Relaxed structures from a DFT study of Pt on Zr's site at the I2 stacking fault on (0001) in Zr (P63/mmc)

They can include metastable forms and reference structures, such as a clean host or a free molecule. Learned potentials proposed many of the starting structures, and made any amorphous part.

A guest at one site (PtZr119), relaxed in r2SCAN:
120
Lattice="9.7341 -5.62 0 0 11.24 0 -1.6224 -0.9367 25.819" pbc="T T T"
Zr 6.489 -3.757 2.564
Zr 1.616 -0.935 2.567
Zr 4.868 -0.933 2.58
Zr 8.104 -0.94 2.562
Zr -0.002 1.867 2.567
Zr 3.241 1.871 2.552
Zr 6.494 1.871 2.578
Zr 1.626 4.682 2.58
Zr 4.867 4.689 2.578
Zr 8.106 4.68 2.589
Zr -0.01 7.498 2.564
Zr 3.238 7.489 2.562
Zr 4.852 -2.814 5.135
Zr 8.108 -2.808 5.129
Zr 3.225 -0.006 5.145
Zr 1.607 2.796 5.145
Zr 4.851 2.801 5.13
Zr -0.011 5.609 5.135
Zr 1.622 8.426 5.129
Zr -0.019 -0.011 5.194
Zr 6.481 0 5.172
Zr 8.096 2.831 5.174
Zr 3.24 5.613 5.172
Zr 6.5 5.596 5.174
Zr 6.442 -3.731 7.683
Zr 1.572 -0.926 7.728
Zr 8.095 -0.95 7.736
Zr -0.016 1.824 7.728
Zr 3.253 1.878 7.709
Zr 6.474 1.896 7.748
Zr 4.879 4.658 7.748
Zr -0.01 7.444 7.683
Zr 3.225 7.485 7.736
Zr 4.807 -0.936 7.758
Zr 1.593 4.631 7.758
Zr 8.228 4.75 7.883
Zr 4.821 -2.856 10.307
Zr 8.045 -2.861 10.26
Zr 3.061 -0.059 10.34
Pt 0.009 0.005 10.279
Zr 6.397 -0.041 10.314
Zr 1.479 2.68 10.34
Zr 4.758 2.747 10.326
Zr 8.037 2.797 10.303
Zr -0.062 5.603 10.307
Zr 3.163 5.561 10.314
Zr 6.441 5.561 10.303
Zr 1.545 8.398 10.26
Zr 8.219 -4.695 12.734
Zr 0.043 9.466 12.734
Zr 3.322 -1.9 12.899
Zr 6.558 -1.865 12.894
Zr 4.878 0.918 12.889
Zr 8.136 1.002 12.861
Zr 6.463 3.732 12.937
Zr 0.015 3.827 12.899
Zr 3.234 3.765 12.889
Zr 4.936 6.544 12.861
Zr 1.664 6.612 12.894
Zr 1.683 0.971 12.971
Zr 6.549 -3.777 15.415
Zr 1.643 -0.956 15.443
Zr -0.006 1.901 15.443
Zr 8.177 4.721 15.399
Zr 0.004 7.56 15.415
Zr 4.877 -0.929 15.478
Zr 8.149 -0.897 15.481
Zr 3.276 1.891 15.487
Zr 6.511 1.861 15.485
Zr 1.634 4.688 15.478
Zr 4.867 4.709 15.485
Zr 3.298 7.506 15.481
Zr 8.129 -4.678 18.039
Zr 6.508 -1.872 18.037
Zr 6.516 3.762 18.045
Zr 1.633 6.572 18.037
Zr 0.013 9.379 18.039
Zr 3.259 -1.858 18.073
Zr 1.633 0.943 18.051
Zr 4.892 0.945 18.07
Zr 8.138 0.95 18.063
Zr 0.021 3.752 18.073
Zr 3.264 3.764 18.07
Zr 4.891 6.573 18.063
Zr 6.503 -3.734 20.626
Zr 1.631 -0.925 20.635
Zr 4.886 -0.935 20.638
Zr 8.115 -0.933 20.636
Zr 0.014 1.875 20.635
Zr 3.248 1.875 20.635
Zr 6.502 1.89 20.639
Zr 1.633 4.699 20.638
Zr 4.888 4.686 20.639
Zr 8.118 4.687 20.626
Zr 0.017 7.498 20.626
Zr 3.249 7.494 20.636
Zr 8.117 -4.683 23.214
Zr 3.251 -1.87 23.223
Zr 6.497 -1.871 23.221
Zr 1.629 0.941 23.221
Zr 4.874 0.941 23.22
Zr 8.118 0.939 23.216
Zr 0.006 3.751 23.223
Zr 3.252 3.751 23.22
Zr 6.498 3.752 23.229
Zr 1.628 6.562 23.221
Zr 4.872 6.561 23.216
Zr 0.003 9.371 23.214
Zr 3.251 -3.744 25.804
Zr 6.491 -3.75 25.796
Zr -1.618 -0.934 25.806
Zr 1.625 -0.94 25.801
Zr 4.867 -0.932 25.809
Zr -0.001 1.877 25.801
Zr 3.252 1.877 25.801
Zr 6.491 1.873 25.809
Zr -1.617 4.687 25.804
Zr 1.626 4.681 25.809
Zr 4.868 4.684 25.809
Zr -0.002 7.496 25.796

A guest at one site (PtZr119), relaxed in r2SCAN:
120
Lattice="9.7341 -5.62 0 0 11.24 0 -1.6224 -0.9367 25.819" pbc="T T T"
Zr 4.874 -2.803 -0.001
Zr 0.009 0.005 0.001
Zr 3.245 0.005 0.011
Zr 1.627 2.808 0.011
Zr 0.01 5.622 -0.001
Zr 6.503 -3.75 2.588
Zr 1.657 -0.932 2.597
Zr 4.838 -0.91 2.593
Zr 8.1 -0.942 2.551
Zr 0.021 1.901 2.597
Zr 6.49 1.882 2.557
Zr 1.631 4.645 2.593
Zr 4.874 4.679 2.557
Zr 8.103 4.678 2.562
Zr 0.004 7.507 2.588
Zr 3.234 7.486 2.551
Zr 3.234 1.867 2.654
Zr 4.863 -2.798 5.12
Zr -0.056 -0.032 5.111
Zr 6.529 -0.015 5.111
Zr 4.844 2.797 5.146
Zr 0.009 5.61 5.12
Zr 3.252 5.662 5.111
Zr 8.124 -2.815 5.156
Zr 8.08 2.791 5.155
Zr 6.457 5.602 5.155
Zr 1.624 8.443 5.156
Zr 3.252 0.099 5.308
Zr 1.711 2.767 5.308
Zr 6.427 -3.796 7.727
Zr 4.941 -0.985 7.701
Zr 8.157 -0.981 7.726
Zr 1.493 -0.901 7.698
Zr -0.034 1.744 7.698
Zr 6.317 1.756 7.722
Zr 4.679 4.593 7.722
Zr 7.984 4.61 7.732
Zr 1.618 4.772 7.701
Zr -0.074 7.464 7.727
Zr 3.229 7.555 7.726
Pt 3.268 1.887 7.756
Zr 3.269 0.083 10.079
Zr 1.707 2.79 10.079
Zr 4.894 -2.776 10.328
Zr 8.148 -2.844 10.28
Zr -0.057 -0.033 10.304
Zr 6.55 -0.038 10.317
Zr 4.9 2.829 10.322
Zr 8.091 2.772 10.304
Zr 0.043 5.627 10.328
Zr 6.446 5.621 10.304
Zr 3.242 5.692 10.317
Zr 1.611 8.478 10.28
Zr 3.252 -1.822 12.814
Zr 4.866 0.92 12.83
Zr 1.661 0.959 12.766
Zr 0.048 3.727 12.814
Zr 3.23 3.755 12.83
Zr 8.114 -4.682 12.9
Zr 6.517 -1.885 12.914
Zr 8.118 0.944 12.912
Zr 6.477 3.74 12.885
Zr 1.626 6.586 12.914
Zr 4.877 6.558 12.912
Zr 0.002 9.368 12.9
Zr 1.638 -0.913 15.438
Zr 0.029 1.875 15.438
Zr 3.253 1.878 15.436
Zr 6.504 -3.75 15.499
Zr 4.875 -0.929 15.459
Zr 8.149 -0.945 15.469
Zr 6.485 1.864 15.469
Zr 1.633 4.686 15.459
Zr 4.857 4.684 15.469
Zr 8.116 4.686 15.484
Zr 0.004 7.508 15.499
Zr 3.256 7.53 15.469
Zr 1.628 0.94 18.044
Zr 8.126 -4.675 18.068
Zr 3.247 -1.864 18.052
Zr 6.495 -1.864 18.065
Zr 4.869 0.942 18.057
Zr 8.116 0.938 18.069
Zr 0.009 3.744 18.052
Zr 3.25 3.745 18.057
Zr 6.496 3.75 18.061
Zr 1.633 6.557 18.065
Zr 4.87 6.56 18.069
Zr 0.014 9.375 18.068
Zr 6.496 -3.743 20.647
Zr 1.629 -0.927 20.641
Zr 4.873 -0.935 20.638
Zr 8.118 -0.938 20.642
Zr 0.011 1.874 20.641
Zr 3.246 1.874 20.639
Zr 6.492 1.877 20.641
Zr 1.627 4.688 20.638
Zr 4.872 4.684 20.641
Zr 8.116 4.686 20.641
Zr 0.007 7.497 20.647
Zr 3.247 7.5 20.642
Zr 8.118 -4.684 23.23
Zr 3.242 -1.872 23.229
Zr 6.493 -1.87 23.228
Zr 1.626 0.939 23.236
Zr 4.867 0.941 23.222
Zr 8.115 0.935 23.231
Zr 0 3.744 23.229
Zr 3.248 3.745 23.222
Zr 6.499 3.752 23.228
Zr 1.627 6.558 23.228
Zr 4.867 6.561 23.231
Zr 0.003 9.373 23.23
Zr 6.499 -3.754 25.809
Zr 4.861 -0.937 25.798
Zr 3.239 1.87 25.816
Zr 6.492 1.871 25.806
Zr 1.619 4.678 25.798
Zr 4.866 4.687 25.806
Zr -0.002 7.505 25.809

A guest at one site (PtZr119), relaxed in r2SCAN:
120
Lattice="9.7341 -5.62 0 0 11.24 0 -1.6224 -0.9367 25.819" pbc="T T T"
Zr 3.244 0.066 0.077
Zr 1.679 2.776 0.077
Zr 4.814 2.779 0.065
Zr 6.485 -3.748 2.558
Zr 8.164 -0.966 2.556
Zr 1.568 -0.869 2.558
Zr 4.915 -0.874 2.557
Zr 0.031 1.793 2.558
Zr 6.444 1.794 2.557
Pt 3.245 1.874 2.555
Zr 1.701 4.693 2.557
Zr 4.776 4.684 2.557
Zr 8.055 4.65 2.555
Zr -0.003 7.49 2.558
Zr 3.245 7.553 2.556
Zr 3.241 0.066 5.026
Zr 1.677 2.774 5.026
Zr 4.809 2.776 5.036
Zr 4.865 -2.777 5.117
Zr 8.139 -2.829 5.114
Zr -0.042 -0.025 5.145
Zr 6.523 -0.023 5.144
Zr 8.078 2.789 5.113
Zr 0.027 5.602 5.117
Zr 6.455 5.601 5.113
Zr 3.241 5.661 5.144
Zr 1.619 8.463 5.114
Zr 3.238 1.87 7.611
Zr 6.486 -3.752 7.683
Zr 1.643 -0.927 7.697
Zr 4.834 -0.925 7.698
Zr 8.095 -0.936 7.712
Zr 0.019 1.886 7.697
Zr 6.462 1.884 7.699
Zr 1.616 4.648 7.698
Zr 4.863 4.654 7.699
Zr 8.111 4.683 7.71
Zr -0.006 7.493 7.683
Zr 3.237 7.478 7.712
Zr 4.865 -2.814 10.284
Zr 8.104 -2.813 10.286
Zr -0.006 -0.003 10.299
Zr 3.238 0.005 10.281
Zr 6.486 -0.004 10.301
Zr 1.623 2.802 10.281
Zr 4.855 2.803 10.281
Zr 8.11 2.806 10.288
Zr -0.005 5.62 10.284
Zr 3.24 5.619 10.301
Zr 6.485 5.621 10.288
Zr 1.616 8.425 10.286
Zr 8.117 -4.679 12.887
Zr 3.25 -1.868 12.88
Zr 6.495 -1.872 12.888
Zr 1.629 0.941 12.889
Zr 4.873 0.942 12.887
Zr 8.121 0.94 12.889
Zr 0.007 3.748 12.88
Zr 3.252 3.749 12.887
Zr 6.494 3.749 12.882
Zr 1.626 6.561 12.888
Zr 4.874 6.563 12.889
Zr 0.007 9.369 12.887
Zr 6.496 -3.745 15.485
Zr 1.63 -0.933 15.483
Zr 4.872 -0.934 15.477
Zr 8.12 -0.934 15.482
Zr 0.006 1.878 15.483
Zr 3.251 1.877 15.484
Zr 6.496 1.876 15.481
Zr 1.627 4.686 15.477
Zr 4.872 4.688 15.481
Zr 8.118 4.687 15.478
Zr 0.005 7.498 15.485
Zr 3.252 7.499 15.482
Zr 8.116 -4.683 18.077
Zr 3.246 -1.872 18.076
Zr 6.492 -1.871 18.072
Zr 1.626 0.939 18.083
Zr 4.87 0.94 18.077
Zr 8.115 0.938 18.082
Zr 0.002 3.747 18.076
Zr 3.249 3.748 18.077
Zr 6.494 3.749 18.072
Zr 1.626 6.558 18.072
Zr 4.87 6.559 18.082
Zr 0.003 9.37 18.077
Zr 4.868 -0.936 20.646
Zr 1.623 4.684 20.646
Zr 8.113 4.684 20.65
Zr 6.494 -3.746 20.658
Zr 1.623 -0.927 20.666
Zr 8.114 -0.936 20.659
Zr 0.009 1.869 20.666
Zr 3.239 1.87 20.666
Zr 6.49 1.874 20.657
Zr 4.868 4.684 20.657
Zr 0.003 7.497 20.658
Zr 3.246 7.496 20.659
Zr 8.132 -4.669 23.241
Zr 3.221 -1.86 23.239
Zr 6.486 -1.872 23.229
Zr 4.849 0.95 23.237
Zr 0 3.72 23.239
Zr 3.247 3.725 23.237
Zr 6.491 3.748 23.229
Zr 1.622 6.553 23.229
Zr 0.023 9.377 23.241
Zr 1.622 0.936 23.323
Zr 8.113 0.939 23.255
Zr 4.87 6.557 23.255
Zr 6.52 -3.767 25.815
Zr 3.25 -3.711 25.81
Zr 4.9 -0.955 25.783
Zr 6.46 1.851 25.815
Zr -1.588 4.67 25.81
Zr 1.623 4.721 25.783
Zr 4.833 4.669 25.815
Zr 8.077 4.663 25.782
Zr -0.003 7.53 25.815

A guest at one site (PtZr119), relaxed in r2SCAN:
120
Lattice="9.7341 -5.62 0 0 11.24 0 -1.6224 -0.9367 25.819" pbc="T T T"
Zr 8.109 -0.971 2.543
Zr 1.568 -0.903 2.455
Zr 4.838 -0.917 2.54
Zr 0.001 1.809 2.455
Zr 6.523 1.889 2.54
Zr 1.625 4.648 2.54
Zr 4.897 4.705 2.54
Zr 8.164 4.714 2.467
Zr 3.213 7.508 2.543
Zr 6.456 -3.727 2.57
Zr 3.281 1.894 2.571
Zr 0 7.454 2.57
Zr 0 0 5.022
Zr 4.871 -2.812 5.121
Zr 8.134 -2.823 5.11
Zr 3.223 -0.015 5.108
Zr 6.487 0 5.097
Zr 1.599 2.798 5.108
Zr 4.863 2.808 5.121
Zr 8.109 2.831 5.112
Zr 0 5.624 5.121
Zr 3.243 5.618 5.097
Zr 6.506 5.607 5.112
Zr 1.622 8.456 5.11
Zr 6.484 -3.748 7.712
Zr 1.611 -0.935 7.691
Zr 4.861 -0.941 7.701
Zr 8.108 -0.94 7.701
Zr -0.004 1.863 7.691
Zr 3.243 1.872 7.71
Zr 6.483 1.871 7.703
Zr 1.616 4.68 7.701
Zr 4.862 4.679 7.703
Zr 8.115 4.685 7.69
Zr -0.004 7.489 7.712
Zr 3.24 7.491 7.701
Zr 4.861 -2.814 10.303
Zr 8.107 -2.813 10.297
Zr -0.009 -0.005 10.288
Zr 3.238 -0.005 10.294
Zr 6.482 -0.006 10.291
Zr 1.615 2.806 10.294
Zr 4.859 2.805 10.304
Zr 8.103 2.806 10.296
Zr -0.006 5.617 10.303
Zr 3.236 5.617 10.291
Zr 6.482 5.614 10.296
Zr 1.617 8.428 10.297
Zr 8.115 -4.684 12.894
Zr 3.249 -1.871 12.896
Zr 6.495 -1.871 12.895
Zr 1.623 0.937 12.887
Zr 4.87 0.936 12.894
Zr 8.114 0.941 12.891
Zr 0.004 3.749 12.896
Zr 3.246 3.749 12.894
Zr 6.494 3.749 12.9
Zr 1.627 6.561 12.895
Zr 4.872 6.556 12.891
Zr 0.001 9.37 12.894
Zr 6.494 -3.746 15.488
Zr 1.623 -0.934 15.487
Zr 4.871 -0.934 15.496
Zr 8.115 -0.933 15.486
Zr 0.002 1.873 15.487
Zr 3.246 1.874 15.484
Zr 6.491 1.874 15.489
Zr 1.626 4.686 15.496
Zr 4.868 4.684 15.489
Zr 8.114 4.685 15.494
Zr 0.003 7.497 15.488
Zr 3.25 7.494 15.486
Zr 8.113 -4.692 18.095
Zr 3.243 -1.872 18.085
Zr 6.49 -1.875 18.086
Zr 1.624 0.937 18.076
Zr 4.868 0.938 18.086
Zr 8.112 0.938 18.074
Zr 0 3.745 18.085
Zr 3.247 3.747 18.086
Zr 6.499 3.752 18.095
Zr 1.621 6.558 18.086
Zr 4.868 6.557 18.074
Zr -0.007 9.372 18.095
Zr 8.114 -0.932 20.648
Zr 3.25 7.492 20.648
Zr 6.513 -3.758 20.661
Zr 1.604 -0.949 20.661
Zr 4.868 -0.936 20.675
Zr -0.02 1.864 20.661
Zr 3.244 1.873 20.651
Zr 6.489 1.897 20.659
Zr 1.623 4.683 20.675
Zr 4.888 4.671 20.659
Zr 8.115 4.685 20.746
Zr 0.002 7.52 20.661
Zr 3.218 -1.853 23.237
Zr 6.487 -1.907 23.235
Zr 8.113 0.898 23.206
Zr 1.658 0.957 23.206
Zr 4.902 0.952 23.238
Zr 0.005 3.713 23.237
Zr 3.275 3.769 23.238
Zr 1.592 6.572 23.235
Zr 4.834 6.577 23.206
Zr 8.113 -4.748 23.321
Zr 6.544 3.778 23.312
Zr -0.055 9.401 23.321
Zr 6.442 -3.811 25.796
Zr 3.193 -3.716 25.796
Zr 1.589 -0.857 25.796
Zr 4.872 -0.935 25.798
Zr 0.052 1.805 25.796
Zr 3.301 1.906 25.796
Zr 6.58 1.874 25.797
Zr -1.621 4.624 25.796
Zr 1.626 4.686 25.798
Pt 8.11 4.682 25.809
Zr 4.913 4.762 25.797
Zr -0.079 7.485 25.796
